Calculated properties

1. largely disordered MgRe on an amorphous HfO2 substrate: DFT-r2SCAN (remark: a learned potential made the glass; this method failed its lab check) effective work function 3.557 eV
2. CaTa on an amorphous ZrO2 substrate: DFT-r2SCAN (remark: a learned potential made the glass; this method failed a lab check: effective work function on HfO₂) effective work function 3.562 eV
3. crystalline Al3Mo on amorphous HfSiO4: DFT-r2SCAN (remark: a learned potential made the glass; this method failed its lab check) effective work function 4.116 eV
4. GaTi on amorphous SiO2: DFT-r2SCAN (remark: a learned potential made the glass) effective work function 4.192 eV, work function of the parted electrode 4.103 eV, unrelaxed work of separation 0.791 J/m²
5. La3Co on an amorphous HfO2 substrate: DFT-r2SCAN (remark: a learned potential made the glass; this method failed a lab check: effective work function on HfO₂) effective work function 3.222 eV
6. Zr3W on an amorphous ZrO2 substrate: DFT-r2SCAN (remark: a learned potential made the glass; this method failed a lab check: effective work function on HfO₂) effective work function 3.694 eV
7. crystalline Hf3ScC4 on an amorphous HfSiO4 substrate, with 4.5 O/nm² at the interface: DFT-r2SCAN (remark: a learned potential made the glass; this method failed its lab check) effective work function 3.793 eV
8. crystalline W3Ti on an amorphous HfO2 substrate, with 7 O/nm² at the interface: DFT-r2SCAN (remark: a learned potential made the glass; this method failed its lab check) effective work function 4.245 eV
9. crystalline Hf3ZrC4 on an amorphous ZrO2 substrate: DFT-r2SCAN (remark: a learned potential made the glass; this method failed its lab check) effective work function 4.551 eV
10. crystalline AgTi on an amorphous HfO2 substrate, with 2 O/nm² at the interface: DFT-r2SCAN (remark: a learned potential made the glass; this method failed its lab check) effective work function 3.810 eV
11. crystalline VN on an amorphous HfO2 substrate, with 7 O/nm² at the interface: DFT-r2SCAN (remark: a learned potential made the glass; this method failed its lab check) effective work function 4.143 eV
12. crystalline CrW on an amorphous Al2O3 substrate, with 7 O/nm² at the interface: DFT-r2SCAN (remark: a learned potential made the glass; this method failed its lab check) effective work function 4.935 eV
13. largely disordered AlCu on an amorphous HfSiO4 substrate, with 4.5 O/nm² at the interface: DFT-r2SCAN (remark: a learned potential made the glass; this method failed its lab check) effective work function 3.893 eV
14. Cr3Mo on an amorphous HfO2 substrate: DFT-r2SCAN (remark: a learned potential made the glass; this method failed a lab check: effective work function on HfO₂) effective work function 3.912 eV
15. V3Ru on amorphous HfO2: DFT-r2SCAN (remark: a learned potential made the glass; this method failed a lab check: effective work function on HfO₂) effective work function 3.771 eV
16. CoMg on an amorphous HfO2 substrate: DFT-r2SCAN (remark: a learned potential made the glass; this method failed a lab check: effective work function on HfO₂) effective work function 3.222 eV
17. Ag on an amorphous ZrO2 substrate: DFT-r2SCAN (remark: a learned potential made the glass; this method failed a lab check: effective work function on HfO₂) effective work function 4.045 eV
18. Hf3Al on amorphous SiO2: DFT-r2SCAN (remark: a learned potential made the glass) effective work function 3.907 eV, work function of the parted electrode 3.578 eV, unrelaxed work of separation 2.770 J/m²
19. crystalline W3TiN4 on amorphous Al2O3: DFT-r2SCAN (remark: a learned potential made the glass; this method failed its lab check) effective work function 5.116 eV
20. largely disordered Mg3Nb on an amorphous Al2O3 substrate, with 4.5 O/nm² at the interface: DFT-r2SCAN (remark: a learned potential made the glass; this method failed its lab check) effective work function 3.383 eV
21. Co3Al on an amorphous ZrO2 substrate: DFT-r2SCAN (remark: a learned potential made the glass; this method failed a lab check: effective work function on HfO₂) effective work function 4.074 eV
22. VW on an amorphous ZrO2 substrate: DFT-r2SCAN (remark: a learned potential made the glass; this method failed a lab check: effective work function on HfO₂) effective work function 3.900 eV
23. crystalline AlTc on an amorphous ZrO2 substrate: DFT-r2SCAN (remark: a learned potential made the glass; this method failed its lab check) effective work function 4.118 eV
24. crystalline MoTaN2 on an amorphous ZrO2 substrate, with 7 O/nm² at the interface: DFT-r2SCAN (remark: a learned potential made the glass; this method failed its lab check) effective work function 5.085 eV